{"formula": "Mn2Ge", "sg": "P63/mmc", "case": "+4.5% shear strain between [0001] and [11-20]", "xc": "r²SCAN", "calculated E_gap [eV]": 0.00}
{"formula": "CaYC4", "sg": "Cmmm", "case": "+3% uniaxial strain along [001]", "xc": "HSE", "calculated E_gap [eV]": 0.00}
{"formula": "ordered Mg₀.₅Hg₀.₅O", "sg": "#166", "case": "P = 16 GPa", "xc": "r²SCAN", "calculated E_gap [eV]": 1.93}
{"formula": "ZrO₂", "sg": "#137", "case": "(100) plane strained biaxially by +2%, remaining dimensions unchanged", "xc": "GW (G₀W₀@PBEsol)", "calculated E_gap [eV]": 5.60, "measured": "unstrained ZrO2 (tetragonal, P42/nmc): band gap = 5.8 eV"}